At the PET-OMat-S (machine-learned potential) level, Ni₂AuIn₃ (Cmmm, no. 65) shows an energy of formation of -0.18 eV/atom.

At the PBE level, an atomically thin sheet of TiSnS₂Se₂ shows an energy of formation of -0.73 eV/atom.

According to PET-MAD-S 1.6 (machine-learned potential), ordered MgS₀.₈Se₀.₂ (R3m, no. 160) has an energy of formation of -1.63 eV/atom.

At the r2SCAN level, MoSn₃S₇Te (R3m, no. 160) (remark: doubtful: it includes the strain energy of another functional's geometry) shows an energy of formation of -0.41 eV/atom.

At the PBE level, Mg₅Ge₃H (I4/mcm, no. 140) shows an energy of formation of -0.19 eV/atom.

At the PBEsol level, Cs₂LiGaCl₆ (P4/mmm, no. 123) shows an energy of formation of -1.65 eV/atom.

At the PET-MAD-S 1.6 (machine-learned potential) level, In₂Al₂PBi₃ (Pmm2, no. 25) shows an energy of formation of -0.11 eV/atom.

According to PBEsol, LiAgCl₂ (P4/mmm, no. 123) has an energy of formation of -1.12 eV/atom.